Computed values

Task: estimate the transition-state theory on rev-vdW-DF2//r2SCAN+rVV10 result for the reaction O-H* + HfCpCl3 → O-Hf(C5H5)Cl2* + HCl (HfCpCl3 = trichloro(cyclopentadienyl)hafnium) at a full inhibitor layer of (dimethylamino)trimethylsilane (bound by SiMe3(NMe2) + H* → SiC3H9* + C2H7N; 2.8 per nm²), less one molecule per cell, on amorphous SiO2 surface with an OH density of 4.1 nm⁻² (1.45 nm² surface unit cell, gas-phase pressure of 10 Pa) (remark: not checked against measurements; one patch of a glass that a learned potential made; the slab has a lower form; with estimated vibrations).
Answer: Arrhenius activation energy of the reaction from the adsorbed state (250 °C) 0.69 eV, log10 of the rate constant of the reaction from the adsorbed state in s⁻¹ (250 °C) 5.3, log10 of the reverse rate constant in s⁻¹ (250 °C) 10.0 and log10 of the reaction probability per collision (250 °C) -7.0

Q: What does transition-state theory on optB88-vdW//r2SCAN+rVV10 give for the reaction HfI4 → HfI3* + I* on clean Ru(0001) (1.01 nm² surface unit cell, gas-phase pressure of 10 Pa) (remark: r2SCAN+rVV10 missed its lab check on sticking probabilities; other bonds change too)?
A: The Arrhenius activation energy of the reaction from the adsorbed state (250 °C) is 0.04 eV, the log10 of the rate constant of the reaction from the adsorbed state in s⁻¹ (250 °C) is 11.8, the log10 of the reverse rate constant in s⁻¹ (250 °C) is 11.7 and the log10 of the forward rate per site in s⁻¹, ignoring the reverse reaction (250 °C) is 3.9.

Q: What does transition-state theory on optB88-vdW//r2SCAN+rVV10 give for the reaction O-H* + MoO2Cl2 → O-MoO2Cl* + HCl at a full inhibitor layer of bis(dimethylamino)dimethylsilane (bound by SiMe2(NMe2)2 + H* → SiC4H12N* + C2H7N; 2.3 per nm²) on hydroxylated m-ZrO2(-111) with 4.5 bridging OH/nm² (1.33 nm² surface unit cell, gas-phase pressure of 10 Pa) (remark: not checked against measurements; an unconfirmed saddle; the reference layer relaxed to a lower form; with estimated vibrations)?
A: The Arrhenius activation energy of the reaction from the adsorbed state (400 °C) is 1.90 eV, the log10 of the rate constant of the reaction from the adsorbed state in s⁻¹ (400 °C) is -3.3 and the log10 of the reaction probability per collision (400 °C) is -17.6.

Q: What does transition-state theory on rev-vdW-DF2//r2SCAN+rVV10 give for the reaction [C5H9O2]* + MoCl5 → Cl* + [C5H9O2]MoCl4* at a full inhibitor layer of pivalic acid (bound by tBuCOOH + OH* → C5H9O2* + H2O; 3.6 per nm²) on amorphous Al2O3 surface with an OH density of 7.2 nm⁻² (1.11 nm² surface unit cell, gas-phase pressure of 10 Pa) (remark: not checked against measurements; from a constrained structure, not a true saddle; one patch of a glass that a learned potential made; the slab has a lower form; with estimated vibrations)?
A: The Arrhenius activation energy of the reaction from the adsorbed state (400 °C) is 3.64 eV, the log10 of the rate constant of the reaction from the adsorbed state in s⁻¹ (400 °C) is -16.9 and the log10 of the reaction probability per collision (400 °C) is -31.8.